1. CH3CCH(ads) → CH2CCH(ads) + H(ads) on Al-terminated θ-phase CuAl2(001): harmonic transition-state theory on rev-vdW-DF2 (remark: this method missed its lab check on barriers) log₁₀ of the forward rate constant k_f (s⁻¹) at 200 °C 1.8, log₁₀ of the forward rate constant k_f (s⁻¹) at 300 °C 3.6, log₁₀ of the forward rate constant k_f (s⁻¹) at 400 °C 4.9, 300 °C reverse rate constant per site at unit coverages, log10(k/s⁻¹) 5.1, log10 of the reactive sticking probability at 300 °C 0.0
2. CH2C(C)CH2* dissociation into CH2CC* + CH2* on the nitrogen-terminated (10-11) surface of ε-TaN: harmonic transition-state theory on optB88-vdW//rev-vdW-DF2 (remark: the same calculation in rev-vdW-DF2 missed its lab check on barriers) log₁₀ of the forward rate constant k_f (s⁻¹) at 200 °C -0.8, log₁₀ of the forward rate constant k_f (s⁻¹) at 300 °C 1.7, log₁₀ of the forward rate constant k_f (s⁻¹) at 400 °C 3.5, 300 °C reverse rate constant per site at unit coverages, log10(k/s⁻¹) -6.7
3. the reaction O3* → O2* + O* on Ir(211): harmonic transition-state theory on r²SCAN+rVV10//rev-vdW-DF2 (remark: the same calculation in rev-vdW-DF2 missed its lab check on barriers; a stray imaginary mode, so a lower structure may lie near; it probably has a faster way to split; no saddle, as the path falls straight to the products) log₁₀ of the forward rate constant k_f (s⁻¹) at 200 °C 12.2, log₁₀ of the forward rate constant k_f (s⁻¹) at 300 °C 12.2, log₁₀ of the forward rate constant k_f (s⁻¹) at 400 °C 12.2
4. SiSiSi* → Si2* + Si* on Ru(0001): harmonic transition-state theory on RPBE//rev-vdW-DF2 (remark: an adsorbate's atoms are at most weakly bonded to each other) log₁₀ of the forward rate constant k_f (s⁻¹) at 200 °C 10.2, log₁₀ of the forward rate constant k_f (s⁻¹) at 300 °C 10.6, log₁₀ of the forward rate constant k_f (s⁻¹) at 400 °C 10.8, 300 °C reverse rate constant per site at unit coverages, log10(k/s⁻¹) 10.9
5. cleavage of chlorine from surface-bound AlClI, with AlI and Cl both staying adsorbed, on Al3Ti(110) terminated by aluminum: harmonic transition-state theory on r²SCAN+rVV10//rev-vdW-DF2 (remark: the same calculation in rev-vdW-DF2 missed its lab check on barriers) log₁₀ of the forward rate constant k_f (s⁻¹) at 200 °C 7.8, log₁₀ of the forward rate constant k_f (s⁻¹) at 300 °C 8.7, log₁₀ of the forward rate constant k_f (s⁻¹) at 400 °C 9.3, 300 °C reverse rate constant per site at unit coverages, log10(k/s⁻¹) 12.0
6. the reaction MoF5* + BH2* → MoF4* + BH2F* on Mo(110): harmonic transition-state theory on r²SCAN+rVV10//rev-vdW-DF2 (remark: the same calculation in rev-vdW-DF2 missed its lab check on barriers; the saddle is only one stage's, and another may be higher; DFT didn't follow the whole path) log10 k_fwd (s⁻¹ per site, unit coverages) at 200 °C 3.7, log10 k_fwd (s⁻¹ per site, unit coverages) at 300 °C 5.3, log10 k_fwd (s⁻¹ per site, unit coverages) at 400 °C 6.4, 300 °C reverse rate constant per site at unit coverages, log10(k/s⁻¹) 4.2
7. Rh(CO)4* dissociation into Rh(CO)3* and CO* on O-precovered Rh(111) (4.0 O/nm²), surface cell area 1.01 nm²: harmonic transition-state theory on r²SCAN+rVV10//rev-vdW-DF2 (remark: the same calculation in rev-vdW-DF2 missed its lab check on clean surfaces' barriers; a ligand is bound by another atom than usual; the layer rearranges into a higher form than its reference, and a lower one may exist; the search may have missed a lower arrangement of the layer; the slab's lower magnetic state isn't used) log₁₀ of the forward rate constant k_f (s⁻¹) at 200 °C 11.0, log₁₀ of the forward rate constant k_f (s⁻¹) at 300 °C 11.3, log₁₀ of the forward rate constant k_f (s⁻¹) at 400 °C 11.6
8. the reaction Ni(PF3)4* → Ni(PF3)3* + PF3* on Ni/Si-terminated NiSi(111): harmonic transition-state theory on r²SCAN+rVV10//rev-vdW-DF2 (remark: the same calculation in rev-vdW-DF2 missed its lab check on barriers) log₁₀ of the forward rate constant k_f (s⁻¹) at 200 °C 1.8, log₁₀ of the forward rate constant k_f (s⁻¹) at 300 °C 3.5, log₁₀ of the forward rate constant k_f (s⁻¹) at 400 °C 4.7, 300 °C reverse rate constant per site at unit coverages, log10(k/s⁻¹) -8.3, log10 of the reactive sticking probability at 300 °C -9.0